Calculated properties

Crystal	Symmetry	Method	V/N [Å³ per atom]
monoclinic La$_{2}$IBr$_{2}$	C2/m	r2SCAN+rVV10	33